DFT results

Within HSE06, Na3PN2O6 (space group Imm2) (remark: doubtful: it includes the strain energy of another functional's geometry) is found to have a mixing energy relative to NaNO2 and NaPO2 in the Imm2 structure of 5.225 meV/atom.